{"formula": "Ag2Ga2GeO6", "sg": "C2/m", "xc": "GGA-PBEsol", "electron effective mass [m_e]": 0.39}
{"formula": "Ba2HgPSb", "sg": "P21/m", "xc": "TASK", "electron effective mass [m_e]": 0.26}